First-principles data

freestanding (111) membrane of 4 cation layers taken from the rhombohedral R3 polymorph of HfO2, orientation given for a 5.1 × 5.1 × 5.1 Å bulk cell, uncapped, face labels follow the film's initial, as-cut polarization / r2SCAN+rVV10 (remark: not checked against measurements; the film left that phase as it relaxed, and what it became depends on the search) / average bond length d_avg of O coordinated to 2 metal atoms at the surface with negative polarization charge: 1.99 Å / average Bader charge of O bonded to 2 cations at the negative polar face: -1.25 e / average bond length d_avg of O coordinated to 3 metal atoms at the surface with negative polarization charge: 2.12 Å / average Bader charge of O bonded to 3 cations at the negative polar face: -1.33 e / average bond length d_avg of O coordinated to 4 metal atoms at the surface with negative polarization charge: 2.18 Å / average Bader charge of O bonded to 4 cations at the negative polar face: -1.33 e
free-standing (001) slab of tetragonal (P42/nmc) ZrO2 with 6 cation layers, H2O adsorbed on both surfaces at 3 per 26 Å² each, indexed to lattice parameters 3.6, 3.6 and 5.2 Å / r2SCAN+rVV10 (remark: not checked against measurements; the film left that phase as it relaxed, and what it became depends on the search; some molecules are loosely bound and turn easily; sensitive to the arrangement of H) / average bond length of 2-fold coordinated O at the surface with the higher vacuum level: 2.01 Å / average Bader charge of 2-fold cation-coordinated oxygen at the higher-vacuum-level surface: -1.28 e / average bond length of 3-fold coordinated O at the surface with the higher vacuum level: 2.09 Å / average Bader charge of 3-fold cation-coordinated oxygen at the higher-vacuum-level surface: -1.32 e / avg. bond length of OH bound to 2 cations (higher-E_vac face): 2.20 Å / mean QTAIM charge of OH bonded to 2 cations at the surface with the higher vacuum energy level: -0.70 e
substrate-free Hf0.5Zr0.5O2 film 6 cation layers thick, cut parallel to the (001) plane of the monoclinic P21/c crystal, strained -3% along both in-plane axes, Hf and Zr on alternating atomic planes, nothing adsorbed / r2SCAN+rVV10 (remark: not checked against measurements) / ⟨M–O⟩ bond length of 2-coordinated O at the lower-vacuum-level termination: 2.01 Å / average Bader charge of O bonded to 2 cations at the surface with the lower vacuum level: -1.27 e / ⟨M–O⟩ bond length of 3-coordinated O at the lower-vacuum-level termination: 2.06 Å / average Bader charge of O bonded to 3 cations at the surface with the lower vacuum level: -1.28 e / ⟨M–O⟩ bond length of 4-coordinated O at the lower-vacuum-level termination: 2.22 Å / average Bader charge of O bonded to 4 cations at the surface with the lower vacuum level: -1.35 e